Computed values

With r²SCAN, we obtain for an In atom (bonded to 6 O at 2.07 to 2.43 Å) in amorphous In-Ga-Zn oxide (In:Ga:Zn = 10:1:1) (defect-free, quenched sample 3) (remark: such values missed their lab check, which had only other elements; a learned potential made the glass) a ¹¹⁵In quadrupolar coupling constant C_Q of -199 MHz and a η<sub>Q</sub> of 0.84.
With PBEsol ΔSCF on r2SCAN+rVV10 geometries, we obtain for an O atom (in CO2; bonded to C, and to Si of the surface) of reacted CO2 (inserted into a surface Si-O bond) on dried a-SiO<sub>2</sub> with strained, exposed Si atoms and 1.4 free OH groups per nm² (adsorption density 0.69 nm⁻²) (remark: its lab check passed, but had no case like this; one small patch, and a learned potential made the glass; the surface is metastable, as it has a lower form; other products may be lower) an O 1s core-level binding energy (CLBE, from the surface's pre-adsorption vacuum level, aligned to one measured peak) of 538.98 eV and an O 1s core-level shift with respect to the substrate line of 0.80 eV.